r²SCAN+rVV10 gives Cu2HgSiTe4 (Pnma) a shear modulus of 21 GPa and an elastic modulus of 54 GPa.

r2SCAN meta-GGA gives tetragonal Ge₂O₄Sn (P4₂/mbc) a shear modulus of 28 GPa and an elastic modulus of 76 GPa.

r²SCAN+rVV10 predicts that tetragonal ordered Mg₀.₅Cd₀.₅Te (P4̄m2) has a shear modulus of 13 GPa and an elastic modulus of 36 GPa.

r2SCAN meta-GGA predicts that hexagonal Al₃La₃Ni₂Ru (P6̄2m) has a shear modulus of 28 GPa and an elastic modulus of 74 GPa.

r2SCAN meta-GGA gives hexagonal Er₄Nd₃Pt₃ (P6₃mc) a shear modulus of 17 GPa and an elastic modulus of 48 GPa.

r²SCAN+rVV10 gives hexagonal NaO₄Ti₅ (P6₃mc) a shear modulus of 122 GPa and an elastic modulus of 298 GPa.

r²SCAN+rVV10 gives monoclinic O₈RbSbTa₂ (P2/c) a shear modulus of 38 GPa and an elastic modulus of 99 GPa.

DFT-LDA predicts that PtAlO2 (R-3m) has a shear modulus of 125 GPa and an elastic modulus of 321 GPa.

r2SCAN meta-GGA gives double perovskite HfLa₂MgO₆ a shear modulus of 80 GPa and an elastic modulus of 205 GPa.

r²SCAN+rVV10 gives tetragonal NaSbSr₂Te (P4/nmm) a shear modulus of 22 GPa and an elastic modulus of 55 GPa.

r2SCAN meta-GGA predicts that orthorhombic OsSc₂ (Pnma) has a shear modulus of 28 GPa and an elastic modulus of 78 GPa.

r2SCAN meta-GGA predicts that hexagonal Al₃Co (P6₃/mmc) has a shear modulus of 80 GPa and an elastic modulus of 202 GPa.

r2SCAN meta-GGA predicts that tetragonal Al₂La₃N₃ (I4/mmm) has a shear modulus of 43 GPa and an elastic modulus of 114 GPa.

r2SCAN meta-GGA predicts that CaHfN2 (R-3m) has a shear modulus of 141 GPa and an elastic modulus of 337 GPa.

r²SCAN+D4 gives tetragonal HfTe (P4/nmm) a shear modulus of 34 GPa and an elastic modulus of 82 GPa.

r2SCAN meta-GGA gives Ti4MoC5 (R-3m) a shear modulus of 207 GPa and an elastic modulus of 499 GPa.

r2SCAN meta-GGA predicts that monoclinic C₁₀Hf₅Nb₃Sc₂ (P2₁/m) has a shear modulus of 194 GPa and an elastic modulus of 462 GPa.

r2SCAN meta-GGA predicts that cubic CaIn₂O₄ (Fd3̄m) has a shear modulus of 41 GPa and an elastic modulus of 112 GPa.

r2SCAN meta-GGA gives orthorhombic Al₂O₁₂W₃ (Pbcn) a shear modulus of 42 GPa and an elastic modulus of 100 GPa.

r²SCAN+rVV10 gives cubic AgCl₆Cs₂Tl (Fm3̄m) a shear modulus of 14 GPa and an elastic modulus of 37 GPa.

r2SCAN meta-GGA predicts that orthorhombic Ba₄NO₁₃Ti₆ (Fmm2) has a shear modulus of 83 GPa and an elastic modulus of 209 GPa.

r2SCAN meta-GGA predicts that tetragonal AuGe₁₁Sc₁₆ (P4̄) has a shear modulus of 46 GPa and an elastic modulus of 116 GPa.

r2SCAN meta-GGA gives trigonal AlAs₂Cu₅PtRb (P3m1) a shear modulus of 21 GPa and an elastic modulus of 58 GPa.

r2SCAN meta-GGA gives tetragonal Ir₂SnTeTi₂ (I4̄2d) a shear modulus of 66 GPa and an elastic modulus of 175 GPa.